{"formula": "cubic silicon", "sg": "Fd-3m", "case": "Se substituting for Si at the 30° Shockley partial, Burgers vector 1/6⟨112⟩, line along ⟨110⟩, glide plane (111), core structure: glide set, with its core atoms paired along the line, one defect per 15.4 Å of line", "xc": "r²SCAN", "remark": "this method missed its lab check", "binding energy to the dislocation (positive = attractive) at a Fermi level 0.14 eV above the VBM [eV]": 0.55, "binding energy to the dislocation (positive = attractive) at a Fermi level 0.73 eV above the VBM [eV]": 0.95}
{"formula": "cubic silicon carbide", "sg": "F-43m", "case": "Nb substituting for Si at the Si-core Lomer edge dislocation, Burgers vector 1/2⟨110⟩, line along ⟨110⟩, glide plane (001), core structure: 5/7 ring, one defect per 12.3 Å of line", "xc": "HSE06 on r²SCAN geometries", "remark": "the same calculation in r2SCAN missed its lab check in Si; the crystal between the cell's cores is strongly sheared", "binding energy to the dislocation in charge state +1 (positive = attractive) [eV]": 1.47}
{"formula": "cubic gallium arsenide", "sg": "F-43m", "case": "Ga-site Ni in the core of the 90° Ga-core Shockley partial, Burgers vector 1/6⟨112⟩, line along ⟨110⟩, glide plane (111), core structure: glide set, with the double-period reconstruction, one defect per 16.0 Å of line", "xc": "HSE06 on r²SCAN geometries", "remark": "the same calculation in r2SCAN missed its lab check in Si", "binding energy to the dislocation (positive = attractive) at a Fermi level 0.45 eV above the VBM [eV]": 1.08, "binding energy to the dislocation (positive = attractive) at a Fermi level 1.19 eV above the VBM [eV]": 0.06}
{"formula": "cubic germanium", "sg": "Fd-3m", "case": "interstitial Ge at the perfect screw dislocation, Burgers vector 1/2⟨110⟩, line along ⟨110⟩, core structure: glide set, reconstructed with a double period, one defect per 16.1 Å of line", "xc": "dielectric-dependent r²SCAN hybrid on r²SCAN geometries", "remark": "the same calculation in r2SCAN missed its lab check in Si; an electronic state is unsure; the clean core has a lower form", "binding energy to the dislocation in charge state 0 (positive = attractive) [eV]": 2.61}
{"formula": "cubic carbon", "sg": "Fd-3m", "case": "Lomer edge dislocation with an Li interstitial, Burgers vector 1/2⟨110⟩, line along ⟨110⟩, glide plane (001), core structure: 5/7 ring, one defect per 10.1 Å of line", "xc": "HSE06 on r²SCAN geometries", "remark": "the same calculation in r2SCAN missed its lab check in Si; the crystal between the cell's cores is strongly sheared", "segregation energy from the bulk (charge state +1) to the dislocation core (charge state 0), Fermi level at mid-gap, sign chosen so that positive means attraction [eV]": 3.47, "binding energy to the dislocation in charge state +1 (positive = attractive) [eV]": 3.31}
{"formula": "cubic indium phosphide", "sg": "F-43m", "case": "substitutional Si on the P site at the In core of the Lomer edge dislocation, Burgers vector 1/2⟨110⟩, line along ⟨110⟩, glide plane (001), core structure: 5/7 ring, one defect per 16.7 Å of line", "xc": "HSE06 on r²SCAN geometries", "remark": "the same calculation in r2SCAN missed its lab check in Si; the core shifts or is rebuilt, so it depends on the defects' spacing; the crystal between the cell's cores is strongly sheared", "binding energy to the dislocation in charge state 0 (positive = attractive) [eV]": 1.15}